{"compound": "a regular O atom (as a self-trapping site) near the interface of amorphous HfO2 on amorphous SiO2", "system": "4.6 Å into the amorphous HfO2 from interface 2, at a site bonded to 2 Hf", "method": "HSE06 hybrid DFT", "remark": "one site in one model; the defect moves or rebonds away from this site; this method missed its lab check", "isotropic O-17 hyperfine coupling of the atom with the most spin (charge state +3) [MHz]": -49.7}
{"compound": "Ga-on-Hf substitutional defect near the amorphous HfO₂/amorphous InGa₃Zn₂O₈ heterointerface", "system": "6.1 Å from interface 1 in a-HfO₂, coordinated by 7 O", "method": "HSE06 hybrid DFT", "remark": "one site in one model; this method missed its lab check", "isotropic O-17 hyperfine coupling of the atom with the most spin (charge state +2) [MHz]": -51.6}
{"compound": "C on Si's site near the interface of SiO2 on the polar faces of 4H-SiC", "system": "5.2 Å into the amorphous SiO2 from interface 2, the C face, (000-1), of 4H-SiC against SiO2, at a site bonded to 4 O", "method": "HSE06 hybrid DFT", "remark": "one site in one model; this method missed its lab check", "isotropic O-17 hyperfine coupling of the atom with the most spin (charge state +1) [MHz]": -37.6}